Computed values

Crystal & Space group & Case & Method & Static dielectric constant \\
\hline
GeHfO$_{4}$ & I4$_{1}$/a, tetragonal & ε = +2.4% along [100], all other strain components zero & r2SCAN & 17 \\
Cd$_{3}$S$_{4}$Sr & P4/mmm, tetragonal & - & r²SCAN+D3(BJ) & 68 \\